First-principles data

SrFeO(BO3) [Pnma] was studied in r2SCAN+U+rVV10, where its magnetic moment equals 0.00 μB/atom.
Within r2SCAN, tetragonal Al2O4Pd [P4_2/mcm] is found to have a magnetic moment of 0.00 μB/atom.
trigonal Se [P-3m1] was studied in r2SCAN+rVV10, where its magnetic moment equals 0.00 μB/atom.
Within r2SCAN, La3Ir3O11 [Pn-3] (remark: the magnetic order is undecided) is found to have a magnetic moment of 0.03 μB/atom.
Within r2SCAN+rVV10, hexagonal ordered Ga0.5Al0.5Te0.5S0.5 [P6_3mc] is found to have a magnetic moment of 0.00 μB/atom.
Within r2SCAN+rVV10, monoclinic As2Se5Si [C2/m] is found to have a magnetic moment of 0.00 μB/atom.
triclinic HfNb2O7 [P-1] was studied in r2SCAN+rVV10, where its magnetic moment equals 0.00 μB/atom.
tetragonal Al3Co2Fe [P4/mmm] was studied in r2SCAN, where its magnetic moment equals 0.00 μB/atom.
Within r2SCAN, rhombohedral Cs2Sn2Zn3 [R-3m] is found to have a magnetic moment of 0.00 μB/atom.
Cs3Au3Bi2 [R-3m] was studied in HSEsol, where its magnetic moment equals 0.00 μB/atom.
trigonal B2FeO6V [P312] was studied in r2SCAN+U, where its magnetic moment equals 0.30 μB/atom.
Within r2SCAN+rVV10, triclinic As2SeSn4 [P-1] is found to have a magnetic moment of 0.00 μB/atom.
Within r2SCAN+U, triclinic CuMn2O4 [P-1] is found to have a magnetic moment of 0.00 μB/atom.
triclinic ClO4PSn2 [P-1] was studied in r2SCAN+rVV10, where its magnetic moment equals 0.00 μB/atom.
Within r2SCAN+U, MnTi2GeO6 [P1] is found to have a magnetic moment of 0.00 μB/atom.
Within r2SCAN, orthorhombic C3FNSi4 [Pnma] is found to have a magnetic moment of 0.00 μB/atom.
YScO3 [R3c] was studied in r2SCAN, where its magnetic moment equals 0.00 μB/atom.
triclinic Li4Nb2Ni3O16Pb3 [P1] was studied in r2SCAN+U, where its magnetic moment equals 0.00 μB/atom.
Within r2SCAN+rVV10, triclinic ordered ScSn0.5Si0.5Se3 [P-1] is found to have a magnetic moment of 0.00 μB/atom.
RuSi3 [P-1] was studied in r2SCAN, where its magnetic moment equals 0.00 μB/atom.
luzonite (AsCu3S4) was studied in r2SCAN+rVV10, where its magnetic moment equals 0.00 μB/atom.
monoclinic Ta2Te5 [C2/m] was studied in r2SCAN+rVV10, where its magnetic moment equals 0.00 μB/atom.
Within r2SCAN, tetragonal Fe3Ge4RhY2 [P-4m2] is found to have a magnetic moment of 0.88 μB/atom.
cubic Ga5Hf2Ni6 [Pm-3] was studied in r2SCAN, where its magnetic moment equals 0.00 μB/atom.
Within r2SCAN+rVV10, tetragonal AlNaTe2 [I-42d] is found to have a magnetic moment of 0.00 μB/atom.
Within r2SCAN+rVV10, monoclinic GeSb2Se6 [C2/c] is found to have a magnetic moment of 0.00 μB/atom.
Ge5Si3O16 [P3121] was studied in r2SCAN, where its magnetic moment equals 0.00 μB/atom.
cubic CoFe3Rh4 [Im-3m] was studied in r2SCAN, where its magnetic moment equals 2.04 μB/atom.
Within r2SCAN+rVV10, α-GaGeTe is found to have a magnetic moment of 0.00 μB/atom.
Within r2SCAN, tetragonal Co2Ga4Mn [P4/mmm] is found to have a magnetic moment of 0.20 μB/atom.
Within r2SCAN+U, rhombohedral GeNiO3 [R-3] is found to have a magnetic moment of 0.00 μB/atom.
tetragonal I6NaVW [P4_2/m] was studied in HSE06, where its magnetic moment equals 0.00 μB/atom.